Calculated properties

| formula | symmetry | functional | remark | electron effective mass [m0] |
|---|---|---|---|---|
| HgHfN2 | P3m1 | DFT (PBEsol) | - | 0.11 |
| NiPtO4 | P-3m1 | rVV10 | doubtful: the gap is so narrow that the bands may be inverted | 1.23 |
| Cd2Zn5S4Se3 | R3m | DFT (r2SCAN) | - | 0.15 |
| RbK4CuAs2 | R-3m | rSCAN | - | 0.23 |